Calculated properties

| Formula | Symmetry | Case | Functional | Refractive index n at 589 nm with SOC (below the direct band gap) | SOC-included birefringence at 589 nm (if the photon energy is less than the direct gap) |
|---|---|---|---|---|---|
| monoclinic TcTi15Pb8O39N | Cm | gap: HSE06, wavelength: 589, thickness: 500 | r²SCAN with spin-orbit coupling, by independent particles and with the shift to HSE06's gap, at 589 nm | 2.28 | 0.109 |
| Bi6MoO9Cl6 | C2/m | gap: HSE06, wavelength: 589, thickness: 500 | r²SCAN with spin-orbit coupling, by independent particles and with the shift to HSE06's gap, at 589 nm | 2.47 | 0.118 |